In-Ga-Zn oxide (amorphous, 1:2:1 metal atomic ratio), O atom (bonded to 2 Ga and 1 Zn; 3.56 Å from the defect) at an O vacancy (charge +2; the missing O was bonded to 2 Ga and 1 Zn; nearest metals Ga at 1.9 Å, Zn at 2.3 Å, Ga at 2.6 Å, Zn at 3.2 Å and Zn at 3.2 Å); HSE06 on r²SCAN geometries (remark: such values missed their lab check; a learned potential made the glass); ¹⁷O quadrupole coupling constant (C_Q) 5.44 MHz
In-Ga-Zn oxide (amorphous, 2:3:1 metal atomic ratio), O atom (bonded to 1 Ga and 2 Zn; 1.84 Å from the defect) at interstitial H (charge -1; as a hydroxyl; nearest metals Ga at 2.3 Å, In at 2.8 Å, In at 2.8 Å, In at 2.9 Å and Ga at 2.9 Å); HSE06 on r²SCAN geometries (remark: such values missed their lab check; a learned potential made the glass; metals trap two of the electrons, and in HSE06 such forms are almost never as stable as charge +1; includes a lasting rearrangement of the glass); ¹⁷O quadrupole coupling constant (C_Q) 5.07 MHz